{"formula": "ClO₃SrV", "sg": "Pnma", "xc": "r²SCAN", "bulk-to-shear modulus ratio": 2.24, "longitudinal elastic wave velocity (vl) [km/s]": 5.10, "transverse sound velocity [km/s]": 2.70, "vm [km/s]": 3.02, "T_Debye [K]": 361, "theoretical minimum κL [W m-1 K-1]": 0.94}
{"formula": "C₁₇H₁₆ClNO₂", "sg": "P1̄", "xc": "r2SCAN+rVV10", "atomic volume [A^3/atom]": 9.6}
{"formula": "Cr₄Cs₂O₁₃", "sg": "P2₁/c", "xc": "r²SCAN", "conduction-band density-of-states effective mass [m_0]": 17, "conduction band effective density of states Nc at 300 K [per cm³]": 1.7e+21, "splitting between the lowest and second-lowest conduction bands [eV]": 0.00, "hole density-of-states effective mass [m_0]": 21, "valence band effective density of states Nv at 300 K [per cm³]": 2.4e+21, "energy separation ΔE to the next valence band [eV]": 0.00}
{"formula": "Cl₈Ga₂Hg", "sg": "C2/m", "xc": "r2SCAN+rVV10 shifted to the HSE06 gap", "refractive index for 589 nm light polarised parallel to the b-axis": 1.79, "n (λ = 589 nm, E at 38° to c)": 1.85, "589 nm refractive index along an indicatrix axis inclined at 33° to a": 1.88}